Calculated properties

PbUO2(SeO3)2 (space group Pmc21, no. 26) | r2SCAN | ΔE_f -1.77 eV per atom
SrAl(PO4)2 (space group P-3m1) | r2SCAN | ΔE_f -2.72 eV per atom
FeInF6 (space group P-31c) | r2SCAN+U | ΔE_f -2.72 eV per atom
Cu-Zn-Ga compound Cu5Zn4Ga (space group P4/mmm, no. 123) | r2SCAN | ΔE_f -0.09 eV per atom
Hf-Pd-In compound HfPd5In4 (space group P4/mmm, no. 123) | r2SCAN | ΔE_f -0.60 eV per atom
lanthanum palladium silicide La2Pd12Si7 (space group P-3, no. 147) | r2SCAN | ΔE_f -0.81 eV per atom
LaAu6Al4 (space group P-6m2) | r2SCAN | ΔE_f -0.58 eV per atom
La2Ir5B4 (space group Fmmm) | r2SCAN | ΔE_f -0.81 eV per atom
Ti4Al2CO (space group P-3m1, no. 164) | r2SCAN | ΔE_f -1.18 eV per atom
CuFeTeO6 (space group P42nm, no. 102) | r2SCAN+U | ΔE_f -1.19 eV per atom
Sc-Rh-Ga compound Sc4RhGa3 (space group P4/mmm, no. 123) | r2SCAN | ΔE_f -0.75 eV per atom
copper iodide Cu3I4 (space group P-43m, no. 215) | r2SCAN+rVV10 | ΔE_f -0.22 eV per atom
Mg8Sn2Si (space group C2/m) | r2SCAN | ΔE_f -0.05 eV per atom
Sr2BeGe2O7 (space group P-421m, no. 113) | r2SCAN | ΔE_f -2.61 eV per atom
Sc-Zn-Al compound ScZnAl (space group Immm, no. 71) | r2SCAN | ΔE_f -0.47 eV per atom
KNpO4 (space group P21/c) | r2SCAN | ΔE_f -2.61 eV per atom
Ta-Au compound TaAu3 (space group Pmmn, no. 59) | r2SCAN | ΔE_f -0.01 eV per atom
La6Sn2SbSe3 (space group C2/m, no. 12) | r2SCAN+rVV10 | ΔE_f -1.70 eV per atom
V3GaCN (space group P-3m1, no. 164) | r2SCAN | ΔE_f -0.79 eV per atom
AgAs2O6 (space group C2/m, no. 12) | r2SCAN | ΔE_f -1.04 eV per atom
NiPdAu2Bi6 (space group P21/c) | r2SCAN+rVV10 | ΔE_f -0.02 eV per atom
lanthanum osmium boride LaOs4B4 (space group P42/n, no. 86) | r2SCAN | ΔE_f -0.44 eV per atom
Ca4SbAs2 (space group I-42d, no. 122) | r2SCAN+rVV10 | ΔE_f -1.27 eV per atom
TlAgTiBr6 (space group P312) | r2SCAN+rVV10 | ΔE_f -1.01 eV per atom
α-K2ZnBr4 | r2SCAN+rVV10 | ΔE_f -1.60 eV per atom
NaCeON (space group R-3m, no. 166) | r2SCAN | ΔE_f -1.91 eV per atom
TlLuGeTe3 (space group P21/m, no. 11) | r2SCAN+rVV10 | ΔE_f -0.76 eV per atom
ordered Ta0.5Nb0.5Mn2 (space group F-43m, no. 216) | r2SCAN | ΔE_f -0.02 eV per atom
Au-In compound Au5In6 (space group C2/m, no. 12) | r2SCAN | ΔE_f -0.19 eV per atom
Y6MgAl3 (space group P21/m) | r2SCAN | ΔE_f -0.27 eV per atom
yttrium scandium magnesium oxide YSc2MgO (space group P4/mmm, no. 123) | r2SCAN | ΔE_f -1.30 eV per atom
zirconium indium antimonide Zr2InSb2 (space group P4/mbm, no. 127) | r2SCAN | ΔE_f -0.56 eV per atom